Calculated properties

Os4Rh5 (space group No. 139), on the lattice of Os4Pt5 / PET-OMat-S (machine-learned potential) / bulk modulus: 224 GPa
HfZr3Mo2Si4 (space group Cm) / HSE (remark: doubtful: it includes the strain energy of another functional's geometry) / energy relative to the Amm2 order: 0.234 meV/atom
BaLa2PbO6 (space group R-3) / B3PW91 / calculated smallest direct gap: 4.636 eV / median energy of the optical transitions: 9.652 eV
CaRuCuSi2 (space group No. 5) / vdW-DF2 / density of states within about 0.4 eV of the Fermi level: 0.469 states/eV per atom